Computed values

formula; space group; functional; result
YRu6As4; P-6m2; r2SCAN; "As 4p PDOS per atom integrated over occupied states 3.3; normalized first moment of the occupied As 4p projected density of states about E_F -4.88 eV"
CaMgIn; I4/mmm; r2SCAN; "In 5s PDOS per atom integrated over occupied states 1.7; normalized first moment of the occupied In 5s projected density of states about E_F -5.40 eV; In 5p PDOS per atom integrated over occupied states 3.4; normalized first moment of the occupied In 5p projected density of states about E_F -1.59 eV"